orthorhombic indium aluminum nitride (In2AlN3) [Cmc21] by r2SCAN (remark: no self-trapped carrier was found) → E_ST(h⁺) 0.00 eV
cristobalite-type phosphoryl nitride [I212121] by r2SCAN → E_ST(h⁺) 0.47 eV, self-trapped hole level depth 1.41 eV
orthorhombic Ca3O(CO4) [Pnma] by r2SCAN → E_ST(h⁺) 0.91 eV, self-trapped hole level depth 2.17 eV
TlInF4 [C2/c] by r2SCAN → E_ST(h⁺) 0.81 eV, self-trapped hole level depth 2.19 eV